Computed values

Rb3TaS2Se2 (Fmm2) by AM05 => computed smallest valence-to-conduction band gap at the same k-point 2.421 eV
ordered Mg<sub>0.8</sub>Zn<sub>0.2</sub>S (R-3m, rhombohedral) by DFT-r2SCAN => volume 17.3 Å³ per atom
Mo-Pt-Ni compound MoPtNi<sub>2</sub> (I4/mmm, tetragonal) by HISS => average DOS within approximately ±0.2 eV of the Fermi level 0.449 states/eV per atom, average Fermi velocity 5.863 10⁵ m/s
calcium lead fluoride CaPb<sub>2</sub>F<sub>6</sub> (Immm, orthorhombic), on the lattice of SrPb2F6 by DFT-HSE06 => computed smallest valence-to-conduction band gap at the same k-point 6.156 eV
CdTl<sub>4</sub>P<sub>4</sub>S (R3m, rhombohedral), at 0.5 GPa by HISS => volume 26.1 Å³ per atom
AgCl₆IrK₂ (P3̄m1, #164), +1% axial strain in the [11̄00] direction by DFT-r2SCAN => volume 28.0 Å³ per atom
RbInSe (Cmcm) by DFT-r2SCAN => Hill-averaged shear modulus G<sub>H</sub> 10.97 GPa, aggregate Young's modulus Y (VRH) 28.66 GPa, Poisson's ratio (Hill) 0.307, longitudinal sound speed in the polycrystalline material 2.938 km/s, transverse elastic wave velocity in the polycrystal 1.551 km/s, elastic Debye temperature θ<sub>D</sub> 159.5 K
zirconium molybdenum tin sulfide ZrMoSn<sub>2</sub>S<sub>8</sub> (C2/m, monoclinic) by PET-MAD-S 1.6 (machine-learned potential) => lowest optical phonon frequency at Γ (imaginary shown as negative) 40.27 cm⁻¹
PNSe (P32) by DFT-PBEsol => static ε<sub>r</sub> 12.6
Al2SSe2 (C2/m) by PET-MAD-S 1.6 (machine-learned potential) => lowest optical phonon frequency at Γ (imaginary shown as negative) -29.08 cm⁻¹
Ni-Ga-Al compound NiGaAl (F-43m, cubic), on the lattice of CuGaAl by DFT-r2SCAN => average DOS within approximately ±0.2 eV of the Fermi level 0.422 states/eV per atom, average Fermi velocity 9.387 10⁵ m/s, largest local magnetic moment (spin contribution) 0.000 μ_B, Drude plasma energy ħω_p averaged over directions 8.074 eV, orientationally averaged ρλ figure of merit 7.405 10⁻¹⁶ Ω m²
lanthanum palladium silicide La<sub>2</sub>PdSi (Amm2, orthorhombic) by DFT-r2SCAN => formation energy from the elements -0.82 eV per atom